Calculations on substitutional Pb on the Sn site (Pb_Sn) (next to 4 Sn) in trigonal SiSn [P3m1] (1 in 12) with MACE-MPA-0 (machine-learned potential) yield a substitution energy of 0.56 eV.